Calculated properties

Ti3Co2Ni (P4/mmm, No. 123) by r2SCAN meta-GGA -> reflection dip wavelength λ_dip 670 nm, R at the reflectance dip 41 %
Y3Ga2Ge3 (I4cm, No. 108) by r2SCAN meta-GGA -> reflection dip wavelength λ_dip 490 nm, R at the reflectance dip 51 %
YNb2Ir2 (I4/mmm) by r2SCAN meta-GGA -> reflection dip wavelength λ_dip 690 nm, R at the reflectance dip 45 %
Ca2PdN (Cmcm, No. 63) by r2SCAN meta-GGA -> reflection dip wavelength λ_dip 390 nm, R at the reflectance dip 27 %